Computed values

## InGa2AlAs4 (Cm)
DFT (PBEsol) results
density: 5.010 g/cm3
mean nearest-neighbour (NN) spacing: 2.474 angstrom
lattice parameter a: 15.15 angstrom
lattice parameter b: 4.068 angstrom
unit cell dimension c: 7.058 angstrom
cell angle beta (conventional cell): 117.7 degrees

## CsCl-type ruthenium monosilicide, +1.5% biaxial strain in the (110) plane
DFT (PBEsol) results
density: 8.556 g/cm3
mean nearest-neighbour (NN) spacing: 2.511 angstrom
minimum first-shell distance around Ru: 2.511 angstrom
largest Ru–ligand distance in the first coordination shell: 2.558 angstrom
out-of-plane strain ε⊥ for the (110) orientation: -1.328 %
experimental value: unstrained RuSi (β, B2, Pm-3m): density = 8.5 g/cm³

## rhombohedral C1 Si1 V2 (R3̄m)
DFT (PBEsol) results
density: 5.247 g/cm3
mean nearest-neighbour (NN) spacing: 2.152 angstrom
lattice parameter a: 2.863 angstrom
unit cell dimension c: 19.00 angstrom
average nearest-neighbor distance at the 3-coordinate V site: 1.989 angstrom

## tetragonal Al1 C2 Hf1 (P4/mmm)
DFT (PBE) results
density: 8.259 g/cm3
mean nearest-neighbour (NN) spacing: 2.240 angstrom
lattice parameter a: 3.209 angstrom
unit cell dimension c: 4.480 angstrom
average nearest-neighbor distance at the 6-coordinate Al site: 2.260 angstrom

## orthorhombic C2 Ge2 Nb1 Si3 (Amm2)
DFT (PBEsol) results
density: 4.608 g/cm3
mean nearest-neighbour (NN) spacing: 2.036 angstrom
lattice parameter a: 3.675 angstrom
lattice parameter b: 6.126 angstrom
unit cell dimension c: 11.09 angstrom
average nearest-neighbor distance at the 2-coordinate Nb site: 2.061 angstrom

## MoP (F-43m)
DFT (PBEsol) results
density: 5.468 g/cm3
mean nearest-neighbour (NN) spacing: 2.322 angstrom
lattice parameter a: 5.362 angstrom
shortest Mo nearest-neighbor distance: 2.322 angstrom
experimental value: MoP (hexagonal, P-6m2): density = 7.34 g/cm³ (298 K)

## antiperovskite Ti₃AlN
DFT (PBE) results
density: 4.358 g/cm3
mean nearest-neighbour (NN) spacing: 2.235 angstrom
lattice parameter a: 4.128 angstrom
average nearest-neighbor distance at the 6-coordinate N site: 2.064 angstrom
experimental value: a = 4.112 Å (cubic)

## rhombohedral C2 Ta1 Ti1 (R3̄m)
DFT (PBEsol) results
density: 10.02 g/cm3
mean nearest-neighbour (NN) spacing: 2.182 angstrom
lattice parameter a: 3.098 angstrom
unit cell dimension c: 15.13 angstrom
average nearest-neighbor distance at the 6-coordinate Ta site: 2.201 angstrom

## LaNbO4 (P-4m2)
DFT (PBEsol) results
density: 6.632 g/cm3
mean nearest-neighbour (NN) spacing: 2.152 angstrom
lattice parameter a: 3.606 angstrom
unit cell dimension c: 5.695 angstrom
average nearest-neighbor distance at the 4-coordinate La site: 2.279 angstrom
experimental value: LaNbO4 (monoclinic, C2/c): density = 5.906 g/cm³ (powder, X-ray density, XRD unit cell)

## Ga4NPAs2 (Cm)
DFT (PBE) results
density: 5.028 g/cm3
mean nearest-neighbour (NN) spacing: 2.208 angstrom
lattice parameter a: 12.57 angstrom
lattice parameter b: 3.825 angstrom
unit cell dimension c: 6.619 angstrom
cell angle beta (conventional cell): 100.5 degrees

## hexagonal Mo1 Pb2 (P6₂22)
DFT (PBEsol) results
density: 13.12 g/cm3
mean nearest-neighbour (NN) spacing: 2.959 angstrom
lattice parameter a: 5.438 angstrom
unit cell dimension c: 7.567 angstrom
average nearest-neighbor distance at the 10-coordinate Pb site: 3.075 angstrom

## orthorhombic F1 Nb2 (Fmmm)
DFT (PBEsol) results
density: 7.298 g/cm3
mean nearest-neighbour (NN) spacing: 2.075 angstrom
lattice parameter a: 3.321 angstrom
lattice parameter b: 4.277 angstrom
unit cell dimension c: 13.12 angstrom
d_avg (Nb site to first-shell neighbours): 2.075 angstrom